1. NdMn2Cu3Pb (No. 62): DFT (PBE) heat of formation 0.0 eV atom⁻¹
2. MnCoPt6 (No. 99): DFT (PBE) (remark: doubtful: it includes the strain energy of another functional's geometry) heat of formation -0.2 eV atom⁻¹
3. Hf2ZrSnS8 (No. 121): DFT (PBEsol) heat of formation -1.2 eV atom⁻¹
4. ordered Sn0.1Si0.4Ge0.5 (No. 82): AM05 (remark: doubtful: it includes the strain energy of another functional's geometry) heat of formation 0.0 eV atom⁻¹
5. Ba2GaTaO6 (P4/mmm): r2SCAN meta-GGA (remark: doubtful: it includes the strain energy of another functional's geometry) heat of formation -3.0 eV atom⁻¹
6. Cd6S3Se2Te (Cm): PET-OMat-S (machine-learned potential) heat of formation -0.6 eV atom⁻¹
7. HfZrSn2O8 (Pm): DFT (PBEsol) heat of formation -2.4 eV atom⁻¹
8. LaScTa2Se8 (No. 8): MACE-MPA-0 (machine-learned potential) heat of formation -1.0 eV atom⁻¹